[AM05] Fr2AuScBr2Cl4 (I4/mmm, no. 139): hole eff. mass (directional harmonic avg.) = 0.924 m0
[GAM] Ba3Ca2SnS6 (C2, no. 5) (remark: doubtful): hole eff. mass (directional harmonic avg.) = 1.312 m0
[r2SCAN meta-GGA] In2Ga2AlSb5 (Imm2, no. 44): hole eff. mass (directional harmonic avg.) = 0.072 m0
[SCAN+rVV10] InGa5As6 (P31m, no. 157): hole eff. mass (directional harmonic avg.) = 0.089 m0
[DFT (PBEsol)] BaSr3Ge2Se8 (Pm, no. 6): hole eff. mass (directional harmonic avg.) = 0.364 m0, max. Γ phonon freq. (computed cell) = 289.9 cm⁻¹
[DFT (PBEsol)] Pb3CdS4 (C2/m, no. 12): hole eff. mass (directional harmonic avg.) = 0.274 m0, arithmetic mean of the Voigt and Reuss shear moduli = 26.24 GPa, E_Hill = 69.07 GPa, VRH Poisson's ratio = 0.316, polycrystalline longitudinal elastic wave velocity v_l = 3.627 km/s
[r2SCAN+SOC] NaHgSbS4 (I-4): hole eff. mass (directional harmonic avg.) = 1.830 m0
[r2SCAN meta-GGA] NaCd2InSe4 (I-42m, no. 121): hole eff. mass (directional harmonic avg.) = 0.388 m0, max. Γ phonon freq. (computed cell) = 209.7 cm⁻¹
[r2SCAN+rVV10] HfSiC2 (P63mc, no. 186): hole eff. mass (directional harmonic avg.) = 0.496 m0
[rVV10] SnAsSe (Pnna): hole eff. mass (directional harmonic avg.) = 0.534 m0, arithmetic mean of the Voigt and Reuss shear moduli = 11.62 GPa, E_Hill = 30.26 GPa, max. Γ phonon freq. (computed cell) = 237.2 cm⁻¹, VRH Poisson's ratio = 0.302
[rVV10] H2InCl5 (P1, no. 1): hole eff. mass (directional harmonic avg.) = 1.538 m0, arithmetic mean of the Voigt and Reuss shear moduli = 4.68 GPa, E_Hill = 12.07 GPa, VRH Poisson's ratio = 0.289
[vdW-DF] RbK2I3 (P-3m1, no. 164): hole eff. mass (directional harmonic avg.) = 1.186 m0, arithmetic mean of the Voigt and Reuss shear moduli = 6.22 GPa, E_Hill = 16.04 GPa, c11 = 20.53 GPa, c12 = 7.09 GPa
[r2SCAN meta-GGA] ReAlSn (I4mm, no. 107) (remark: doubtful): hole eff. mass (directional harmonic avg.) = 0.619 m0
[vdW-DF2] GaB2N2P (I-4m2, no. 119): hole eff. mass (directional harmonic avg.) = 0.401 m0, arithmetic mean of the Voigt and Reuss shear moduli = 96.98 GPa, E_Hill = 246.5 GPa, c11 = 392.1 GPa, c12 = 27.12 GPa
[r2SCAN meta-GGA] Al2TeSSe (Cc): hole eff. mass (directional harmonic avg.) = 0.655 m0
[AM05] Ag2ZnSiO4 (I-4, no. 82): hole eff. mass (directional harmonic avg.) = 2.380 m0
[DFT-LDA] ZrPt3S8 (P-3m1, no. 164) (remark: doubtful): hole eff. mass (directional harmonic avg.) = 2.247 m0
[r2SCAN meta-GGA] ZnAlPO (Pca21, no. 29): hole eff. mass (directional harmonic avg.) = 0.798 m0, max. Γ phonon freq. (computed cell) = 641.8 cm⁻¹
[r2SCAN+D3(BJ)] YInSe3 (R3m, no. 160): hole eff. mass (directional harmonic avg.) = 0.559 m0
[TASK] MgTiN2 (Pmmn, no. 59): hole eff. mass (directional harmonic avg.) = 0.609 m0
[optB88-vdW] Sr4S2BrCl3 (Cm, no. 8): hole eff. mass (directional harmonic avg.) = 1.070 m0
[DFT-LDA] Rb2AsOF5 (I4mm, no. 107) (remark: doubtful): hole eff. mass (directional harmonic avg.) = 3.781 m0
[PBEsol+D3(BJ)] CsKCaH4 (I4mm): hole eff. mass (directional harmonic avg.) = 1.020 m0, arithmetic mean of the Voigt and Reuss shear moduli = 12.48 GPa, E_Hill = 31.04 GPa, c11 = 46.88 GPa, c12 = 8.16 GPa
[r2SCAN meta-GGA] Zn2SnSe2S2 (C2, no. 5): hole eff. mass (directional harmonic avg.) = 0.402 m0, max. Γ phonon freq. (computed cell) = 334.5 cm⁻¹, mixing enthalpy with respect to I-42m Zn2SnSe4 and I-42m Zn2SnS4 = 3.917 meV atom⁻¹
[DFT (PBEsol)] KTl3Br4 (Pm-3m, no. 221): hole eff. mass (directional harmonic avg.) = 0.351 m0, arithmetic mean of the Voigt and Reuss shear moduli = 7.53 GPa, E_Hill = 20.04 GPa, max. Γ phonon freq. (computed cell) = 115.8 cm⁻¹, mixing enthalpy with respect to Fm-3m KBr and Fm-3m TlBr = -4.981 meV atom⁻¹, VRH Poisson's ratio = 0.331
[WC] Ba3OS2 (P-3m1, no. 164): hole eff. mass (directional harmonic avg.) = 0.650 m0
[SCAN+rVV10] Sr2PbS3 (P-3m1): hole eff. mass (directional harmonic avg.) = 0.488 m0
[HLE17] GePb2Te3 (P-3m1) (remark: doubtful): hole eff. mass (directional harmonic avg.) = 0.145 m0
[r2SCAN meta-GGA] In4Ga2P3As3 (Pmm2, no. 25): hole eff. mass (directional harmonic avg.) = 0.124 m0
[r2SCAN meta-GGA] SrCoO6Br (P312, no. 149) (remark: doubtful): hole eff. mass (directional harmonic avg.) = 5.323 m0
[DFT-LDA] LuTiSbO6 (P312) (remark: doubtful): hole eff. mass (directional harmonic avg.) = 2.341 m0
[SG4] SrThI6 (R-3, no. 148) (remark: doubtful): hole eff. mass (directional harmonic avg.) = 2.100 m0